Computed values

DFT-r2SCAN gives Gd2Mo2O7 (Fd-3m) (element: O) a mean binding energy of O in the voids of 1.91 eV, a swelling on filling with O of -1.0 % and an energy above rivals once filled with O of 82 meV per atom.